DFT results

According to PBEsol at r2SCAN's lattice, the vacancy-H pair (v_Y–H_i) in C-type Y2O3 (charge -2, C1 symmetry, local vibrational mode: the highest of 3 found about its light atoms, mainly a stretch of O-H) has a mode frequency (harmonic) of 3442 1/cm. According to PBEsol on HSE06 geometries, the B-P pair (B_Si–P_Si) in HfSiO4 (space group I41/amd) (charge +1, spin 1/2, about Cs symmetry, nucleus: P with 4 O at 1.54 Å, part of the defect, 5.03 Å from the atom with the most spin) has an integrated spin magnetization in the atom's Voronoi volume of 0.000 electrons. According to r2SCAN+rVV10 with HSE06 band edges, a Mn interstitial (Mn_i) in 3R-InSe (under the most favourable growth conditions for the dopant, Δμ_Mn = -0.68 eV relative to the elemental phase) (remark: not converged with the cell's size; a lower state may be missing; not checked against measurements) has a formation energy in the +1 charge state with the Fermi level at the valence band maximum of 0.88 eV. According to PBEsol at r2SCAN's lattice, the S-vacancy pair (S_C–v_C) in 4H-SiC (4H polytype, charge +1, Cs symmetry, atom: the defect's S, with 4 Si as neighbours) has a largest wavenumber from the one-atom partial Hessian (rest of the lattice frozen) of 406 1/cm. According to r2SCAN+rVV10, the reaction Cu(OH)* → Cu vacancy + Cu(OH)(g) at a top Cu atom (originally bonded to 3 Cl) on CuCl(110) (1.60 nm² cell) (remark: not checked against measurements; the whole slab distorted, so it may not be the real surface) has an etch product desorption energy of 3.40 eV. At the HSE06 on r2SCAN geometries level, an In atom (bonded to 5 O; to 4 O without the defect; 2.68 Å from the defect) at interstitial H (charge -1; as a hydroxyl; nearest metals Zn at 2.3 Å, Zn at 2.6 Å, In at 2.7 Å, In at 2.7 Å and In at 3.0 Å) in a-InZnO (In:Zn = 5:1) (remark: such values missed their lab check, which had only other elements; a learned potential made the glass; it may ionize in a larger cell; metals trap two of the electrons, and in HSE06 such forms are almost never as stable as charge +1; includes a lasting rearrangement of the glass) shows a nuclear quadrupole interaction constant C_Q(¹¹⁵In) of 368 MHz. At the PW6B95-D3(BJ)//ωB97X-D3(BJ) level, the gas-phase ligand exchange Pt(CH2CHCH2)2 + Si2H6 → PtH(CH2CHCH2) + CH2CHCH2SiH2SiH3 (remark: not checked against measurements; a lower saddle may exist) shows a relative enthalpy ΔH of the singlet TS in step 1 of 2 at 298 K (separated reactants as zero) of 19.4 kJ/mol. According to r2SCAN+rVV10, a surface Hf atom (bonded to 6 O, and to N of the adsorbate; 0.6 Å below the adsorbate-free surface's top heavy atom) beside intact adsorbed HfCp(NMe2)3 on clean m-HfO2(001) (θ = 0.95 nm⁻²) (remark: the surface is metastable, as it has a lower form; partly dissociated, with a bond stretched by over 18%; a bond of the surface opens) has a shortest Hf–O bond of 2.08 Å, a maximum Hf–O bond length of 2.72 Å and a bond length between surface Hf and adsorbate N of 2.22 Å. According to harmonic transition-state theory on RPBE//rev-vdW-DF2, the reaction Ir(C2H4)2(acac)* → Ir(CH3C(O)CC(CH3)O)(C2H4)2* + H* on Ir(111) precovered with 6.2 CH3 per nm² (1.61 nm² cell, acac: acetylacetonate) (remark: may be too fast, as any rise to the separated fragments isn't counted; the reactant is unbound in this method, so this means little) has a 200 °C forward rate constant, log10(k/s⁻¹) of -29.3, a 300 °C forward rate constant, log10(k/s⁻¹) of -22.4 and a 400 °C forward rate constant, log10(k/s⁻¹) of -17.5. At the HSE level, an O atom (bonded to 1 W at 1.77 Å and 1 In at 2.19 Å with an angle of 147°; bonded to the added W; 0.6 Å into the bixbyite In2O3 from the interface) at W on In's site with added H (charge +3; spin moment 1 μB; at the interface) in a stack of a-Al2O3 on bixbyite-type In2O3(001) (remark: one small model of the interface; includes a wider rearrangement of the stack) shows an IAO-derived net atomic charge q(O) in the ground state of -0.65 e. According to RPBE//rev-vdW-DF2, bond cleavage in CH3OH* to yield CH2OH* and H* on Rh(111) with an acetylacetonate adlayer of 1.3 ligands nm⁻² (1.57 nm² cell, acac: acetylacetonate) (remark: any barrier to entering the layer is left out) has an Ea,app (from the gas-phase reactant) of 0.85 eV. At the r²SCAN level, an In atom (bonded to 5 O; 3.29 Å from the defect) at interstitial H (charge -1; as H on metal; nearest metals Zn at 1.7 Å, In at 2.0 Å, Zn at 2.8 Å, In at 3.3 Å and Zn at 3.4 Å) in amorphous In-Ga-Zn-O (In:Ga:Zn = 1:1:4) (remark: not checked against measurements; a learned potential made the glass; usually not the lowest form at this charge; without the cell's charged background, about 0.2 eV higher per unit of positive charge; with the core hole its sign may differ) shows an In 1s binding energy shift in the initial-state approximation, relative to the In mean in the pristine film of 0.21 eV and an initial-state In 1s core-level binding energy shift relative to the same atom in the defect-free structure of -0.07 eV. At the r2SCAN with half a core hole level, an O atom (neighbours Ga at 1.93 Å (which has 5 O), Ga at 1.97 Å (4 O), Zn at 2.05 Å (5 O), In at 2.19 Å (5 O)) in amorphous InGaZnO4 of low density (5.24 g/cm³) (defect-free, quenched sample 1, 1 eV broadening, energy scale calibrated to ZnO's measured peak) (remark: such values missed their lab check; a learned potential made the glass) shows a leading-edge position of the O K-edge XAS at σ_abs = 0.25 Mb of 532.44 eV, a spectral centroid Ec of the oxygen K-edge absorption in the range 528 to 548 eV of 539.37 eV, an E_peak (O K-edge XAS, peak 1 of 2) of 533.9 eV and an O K-edge XAS peak position (peak 2 of 2) of 540.1 eV. According to HISS, Cd replacing Sn (Cd_Sn) in rutile SnO2 (space group P42/mnm) (M_tot = 3 μ_B at q = +1, M_tot = 2 μ_B at q = 0, metastable state at q = 0) (remark: this method missed its lab check) has a (+1/0) CTL above the VBM of 0.81 eV and a (+1/0) CTL below the CBM of 3.24 eV. At the GGA-PBEsol level, F diffusion along the Σ11 (113)[1-10] symmetric tilt grain boundary in bcc Mo (remark: the same calculation in r2SCAN missed its lab check) shows an energy of substitutional F relative to the lowest-energy F configuration there of 0.67 eV and an energy difference between interstitial F and the most stable state of F there of 0.00 eV. According to HSE, Pt replacing Cd (Pt_Cd) in cadmoselite (CdSe) has a r_min(Pt–Se), charge state q = +1 of 2.49 Å, an off-center distance of the Pt dopant, charge state +1 of 0.03 Å, a r_min(Pt–Se), charge state q = -1 of 2.45 Å and an off-center distance of the Pt dopant, charge state -1 of 0.44 Å.